Simulation summary

With r²SCAN ΔSCF on r²SCAN+rVV10 geometries, we obtain for a C atom (bonded to 3 H and C; one of 4 alike) of intact adsorbed Si(OEt)4 on a-Al2O3 functionalized with OH at 7.2 groups/nm² (coverage 0.45 per nm²) (remark: not checked against measurements; one small patch, and a learned potential made the glass; the surface is metastable, as it has a lower form) a core-level C 1s binding-energy shift (relative to C bonded to 3 H and C in gaseous Si(OEt)4) of 0.08 eV, an initial-state part of the C 1s shift (relative to C bonded to 3 H and C in gaseous Si(OEt)4) of 0.77 eV and a final-state (screening) part of the C 1s shift (relative to C bonded to 3 H and C in gaseous Si(OEt)4) of -0.69 eV.
With rev-vdW-DF2, we obtain for the band of the Si-O stretch of OH bonded to Si (mixed with the motion of the slab's own bonds; the higher in wavenumber of 2 such; 2 modes per cell) at the reacting site after the step O-H* + HfCl4 → O-HfCl3* + HCl on α-cristobalite SiO2(101) with 4.9 single silanols per nm² (1.6 nm² cell) (remark: not checked against measurements; the product may have lower forms) an infrared intensity (per cell, field normal to the surface) of 2.8 km/mol.
With harmonic transition-state theory on rev-vdW-DF2, we obtain for the reaction CH3OH* → CH2OH* + H* on Ru(0001) precovered with 1.9 (Cp) per nm² (1.59 nm² cell) (remark: this method missed its lab check on clean surfaces' barriers) a log10 of the forward rate constant in s⁻¹ (200 °C) of 6.2, a log10 of the forward rate constant in s⁻¹ (300 °C) of 7.3, a log10 of the forward rate constant in s⁻¹ (400 °C) of 8.0 and a log10 of the backward rate constant in s⁻¹ (300 °C, per site at unit coverages) of 5.2.
With DFT (r2SCAN), we obtain for a Sb_{Ni} center in AlNi in Pm-3m (rich limits set by the pure elements or spontaneous vacancies, ignoring other compounds) (remark: not checked against measurements; may not be converged with the cell's size) a solution energy (Ni-rich, Sb from bulk Sb) of 4.28 eV and a solution energy (Al-rich, Sb from bulk Sb) of 3.22 eV.
With r²SCAN on r²SCAN+rVV10 geometries, we obtain for an N atom (bonded to 2 C and Hf, and to Hf of the surface; one of 2 alike) of intact adsorbed Hf(NMe2)4 on bare, unpassivated (001) surface of the monoclinic polymorph of HfO2 (coverage 0.95 per nm²) (remark: the surface is metastable, as it has a lower form; partly dissociated, with a bond stretched by over 18%; includes a rearrangement of the slab) a Bader charge of N (ground state) of -1.34 e, a Bader charge of N (with the core hole, counting its charge) of -1.22 e, an adsorbate's gain of Bader electrons with the core hole (which overstates the charge transfer) of 0.24 and a range of the initial-state N 1s shifts over the like atoms (highest less lowest) of 0.32 eV.
With hybrid DFT (HSE06), we obtain for a silicon vacancy (V_Si) in the vicinity of the Si(001)-Al2O3 interface (4.6 Å into the Si from interface 1, the upper (001) face of Si against Al2O3, at a site bonded to 4 Si) (remark: one site in one model; one charge is only metastable; a nearby site is lower; a lower state of another sort isn't counted; includes a wider rearrangement of the stack; not converged with the cell's size; this method missed its lab check; includes rebonding) a vertical level above valence band of Si (charge +1 to 0) of 0.45 eV, a relaxation energy after the vertical transition (charge +1 to 0) of 0.60 eV and a mass-weighted displacement ΔQ between the charge states (+1/0) of 11.0 amu^½ Å.
Calculations on the reaction Al(EtCp)Cl2* → Al(EtCp)Cl* + Cl* on Al/Ru-terminated RuAl(110) with r²SCAN+rVV10//rev-vdW-DF2 (remark: the same calculation in rev-vdW-DF2 missed its lab check; the slab's lower magnetic state isn't used) yield an energy of the transition state relative to the gas-phase reactant of -3.23 eV.
Calculations on a Li_{Ga}-Al_{Ga} pair in α-GaN (net spin 2 μB at charge 0 and 1 μB at charge -1) with DFT (r2SCAN) (remark: such energies were too low in their lab check) yield a vertical emission energy if radiative (electron capture at charge 0) of 1.84 eV and a vertical photoionization energy (hole release from charge 0) of 0.53 eV.